Crystal & Space group & System & Theory & Remark & Total spin magnetic moment of the cell [μB] & Maximum spin magnetic moment on a single atom [μB] \\
\hline
2H-CSi & P6₃mc, no. 186 & In substituting for Si (In_Si), site fraction 1/18 & PBEsol+D3 & doubtful & 0.075 & 0.009 \\